## monoclinic NiWSe4 (P2/c, no. 13), [100] axis strained by +1.5%, remaining dimensions unchanged
hybrid DFT (HSE06) results
calculated band gap: 0.0 eV

## tetragonal CdZnHfSe4 (I-4, no. 82)
PBE0 results
calculated band gap: 3.4 eV